First-principles data

H/Si(110) surface, H-covered everywhere but the reaction site, reaction Ge2H6(g) → GeH3* + GeH3* (dissociative adsorption) at two bonded surface atoms (bare Ge and bare Ge), in-plane supercell area 1.25 nm²; r²SCAN+rVV10 (remark: this method missed its lab check on barriers; other bonds change too; the product isn't quite the equation's); reverse barrier 0.82 eV
a Ga dangling bond (backed by three N) near the interface of Si3N4 on the polar faces of GaN, 0.6 Å into the GaN from interface 1, the Ga face, (0001), of GaN against Si3N4, total charge 0, reaction: Ga-H + H′2 → Ga-H′ + HH′; r²SCAN+rVV10 (remark: one path at one site in one model; the H2 is bound to the site; the end is hardly a minimum; not checked against measurements); reverse barrier 0.00 eV; reaction energy (final less initial state) 0.72 eV